1. amorphous In0.8La0.2O1.5 on monolayer MoTe2: r2SCAN with hybrid band edges (remark: a learned potential made the glass; this method failed its lab check) electron barrier 0.03 eV, hole barrier 1.776 eV
2. Ta<sub>2</sub>B on diamond(001): r2SCAN with HSE06 band edges (remark: this method failed its lab check) electron barrier 3.94 eV, hole barrier 1.35 eV
3. lanthanum impurity on the Ti site at the 4H-SiC(0001)/Ti<sub>3</sub>SiC<sub>2</sub>(0001) interface, 3.05·10¹⁴ at./cm²: DFT-r2SCAN (remark: the cell has a built-in field; a lone dopant may differ; an idealized interface; this method failed its lab check on Si and Ge) electron barrier 1.55 eV, hole barrier 1.05 eV
4. PtSi on Si(001), with segregated La: r2SCAN with HSE06 band edges (remark: this method failed its lab check) electron barrier 0.34 eV, hole barrier 0.78 eV
5. MnSi on Ge(001): r2SCAN with HSE06 band edges (remark: this method failed a lab check: a barrier's change between two contacts on one III–V crystal; this method failed a lab check: a barrier's change between two nitrides or other such compounds on Si or Ge) electron barrier 0.51 eV, hole barrier 0.14 eV
6. film of RuAl(110) on BeO(10−10): r2SCAN+rVV10 with HSE06 band edges electron barrier 5.18 eV
7. LaRh<sub>2</sub> on Si(111): r2SCAN with HSE06 band edges (remark: this method failed its lab check) electron barrier 0.62 eV, hole barrier 0.50 eV
8. Ta2B on SiGe(001): r2SCAN with HSE06 band edges (remark: this method failed its lab check) electron barrier 0.54 eV, hole barrier 0.49 eV
9. C40 TaGe<sub>2</sub>(0001)/rhombohedral KLaS<sub>2</sub>(0001): r2SCAN+rVV10 with HSE06 band edges (remark: this method failed a lab check: a barrier's change between two metals on one substrate) electron barrier 3.07 eV, hole barrier 0.37 eV
10. R-3m PdCoO2(0001) on P3121 GaPO4(0001): r2SCAN+rVV10 with HSE06 band edges (remark: this method failed a lab check: a barrier's change between two metals on one substrate) electron barrier 2.24 eV, hole barrier 4.48 eV
11. orthorhombic YSi(001)/rhombohedral CdCN<sub>2</sub>(01-12): r2SCAN+rVV10 with HSE06 band edges (remark: this method failed a lab check: a barrier's change between two metals on one substrate) electron barrier 1.51 eV, hole barrier 2.09 eV
12. bcc Cr(100)/cubic BaSnO<sub>3</sub>(100): r2SCAN+rVV10 with HSE06 band edges (remark: this method failed a lab check: a barrier's change between two metals on one substrate) electron barrier -0.80 eV, hole barrier 3.38 eV
13. LaIr<sub>2</sub> on AlP(001): r2SCAN with HSE06 band edges (remark: this method failed its lab check) electron barrier 0.56 eV, hole barrier 1.69 eV
14. ZrSi on Si(001), with segregated Ir: r2SCAN with HSE06 band edges (remark: this method failed its lab check) electron barrier 0.42 eV, hole barrier 0.70 eV
15. HfSi<sub>2</sub> on Si(110), with segregated Ba: r2SCAN with HSE06 band edges (remark: this method failed its lab check) electron barrier 0.46 eV, hole barrier 0.66 eV
16. I4/mmm In(110) on I41/amd LuVO4(110): r2SCAN+rVV10 with HSE06 band edges (remark: this method failed a lab check: a barrier's change between two metals on one substrate) electron barrier 0.44 eV, hole barrier 3.98 eV
17. tetragonal FePt(001)/cubic GeTe(100): r2SCAN+rVV10 with HSE06 band edges (remark: this method failed a lab check: a barrier's change between two metals on one substrate) electron barrier 0.70 eV, hole barrier -0.42 eV
18. P4/mbm Hf3Si2(100) on F-43m GaAs(100): r2SCAN+rVV10 with HSE06 band edges (remark: this method failed a lab check: a barrier's change between two metals on one substrate) electron barrier 0.82 eV, hole barrier 0.48 eV
19. TaSi<sub>2</sub> on InP(001): r2SCAN with HSE06 band edges (remark: this method failed a lab check: a barrier's change between two contacts on one III–V crystal; this method failed a lab check: a barrier's change between two nitrides or other such compounds on Si or Ge) electron barrier 0.39 eV, hole barrier 0.95 eV
20. Co(0001) on MgSiN2(100) (β-NaFeO2 structure): r2SCAN+rVV10 with HSE06 band edges electron barrier 3.20 eV
21. WSSe monolayer (S side down)/Nb(100): r2SCAN+rVV10 with HSE06 band edges (remark: the sheet didn't stay whole; this method failed a lab check: a barrier's change between two contacts, against spectra) electron barrier 0.771 eV, hole barrier 1.159 eV
22. hcp Er(10-11)/monoclinic ZnSiO<sub>3</sub>(110): r2SCAN+rVV10 with HSE06 band edges (remark: this method failed a lab check: a barrier's change between two metals on one substrate; 4f levels left out) electron barrier 0.58 eV, hole barrier 4.97 eV
23. rhombohedral PdCoO<sub>2</sub>(0001)/monoclinic ZrS<sub>3</sub>(001): r2SCAN+rVV10 with HSE06 band edges (remark: this method failed a lab check: a barrier's change between two metals on one substrate) electron barrier 0.52 eV, hole barrier 1.45 eV
24. GdSi on BeTe(001): r2SCAN with HSE06 band edges (remark: this method failed a lab check: a barrier's change between two contacts on one III–V crystal; this method failed a lab check: a barrier's change between two nitrides or other such compounds on Si or Ge; 4f levels left out) electron barrier 1.17 eV, hole barrier 1.24 eV